[PBEsol on HSE06 geometries] 4H-silicon carbide, vanadium incorporated on the silicon sublattice, 4H polytype, charge -1, spin 1, on the quasi-cubic site of Si, about C3v symmetry, nucleus: V with 4 C at 2.02 to 2.06 Å, part of the defect and with the most spin (remark: transition-metal guests' couplings missed their lab check; the orbital term is left out, and may be large): A_iso(⁵¹V) = -61.1 MHz, ⁵¹V anisotropic hyperfine coupling constant b (A∥ = A_iso + 2b) = 5.01 MHz
[HSE] rutile (titanium dioxide), vanadium incorporated on the titanium sublattice, charge 0, spin 1/2, about C2v symmetry, nucleus: V with 6 O at 1.73 to 2.16 Å, part of the defect and with the most spin (remark: transition-metal guests' couplings missed their lab check; its structure isn't quite that of the measured centre; the orbital term is left out, and may be large): A_iso(⁵¹V) = -111 MHz, ⁵¹V anisotropic hyperfine coupling constant b (A∥ = A_iso + 2b) = -109 MHz